Computed values

amorphous Ga-Zn-O with Ga:Zn = 1:5, Zn atom (neighbours O at 1.96, 1.97 and 2.15 Å; H at 1.65 Å; nearest metal Zn at 2.80 Å; 1.65 Å from the defect) at an O vacancy holding one H (charge -1; as H on metal; the missing O was bonded to 4 Zn; nearest metals Zn at 1.6 Å, Zn at 1.8 Å, Zn at 2.1 Å, Zn at 2.3 Å and Zn at 3.1 Å)
functional: LAK on r²SCAN geometries
remark: such values missed their lab check; a learned potential made the glass; it may ionize in a larger cell; metals trap two of the electrons, and in HSE06 such forms are almost never as stable as charge +1
C_Q(⁶⁷Zn): 25.5 MHz
electric field gradient asymmetry parameter: 0.71

amorphous In-Zn-O with In:Zn = 1:2, Zn atom (bonded to 5 O at 1.93 to 2.31 Å), defect-free, melt-quenched sample 4
functional: r²SCAN with semicore states
remark: such values missed their lab check; a learned potential made the glass
C_Q(⁶⁷Zn): -17.4 MHz